Computed values

| Compound | Method | Shortest bond from adsorbate O to surface Rh [Å] | Shortest bond from adsorbate C to surface Rh [Å] | O-C bond length within the adsorbate [Å] | Longest C-C bond length within the adsorbate [Å] |
|---|---|---|---|---|---|
| cyclo[C(O)CCHCHCHCCHCH]* on Rh(100) | rev-vdW-DF2 | 2.14 | 1.99 | 1.36 | 1.48 |